[r2SCAN+rVV10] Si(100)-(2×1), with one H on each dimer atom, C atom (in C8H18N2Ni; bonded to H, N and 2 C; one of 2 alike) of the adsorbed product of the step Si-H* + Ni(iPr-amd)2 → Si-Ni(iPr-amd)* + HiPr-amd (iPr-amd = N,N'-diisopropylacetamidinato), coverage 0.85 per nm² (remark: the product may have lower forms): bond length d(C-H) = 1.10 Å, bond length d(C-N) = 1.45 Å, shortest C–C bond length = 1.52 Å, maximum C–C bond length = 1.53 Å, vertical offset Δz from the highest non-H atom of the pre-adsorption surface = 3.3 Å